Calculations on HgRhF6 (R-3) with DFT (PBEsol) yield a density of states within about 0.2 eV of the Fermi level of 0.766 states/eV per atom, a spin polarisation near the Fermi level of -94.79 % and a largest spin moment on one atom of 0.570 μB.